- MgLu₂S₄ thiospinel: HSE06@PBE theoretical Eg 2.9 eV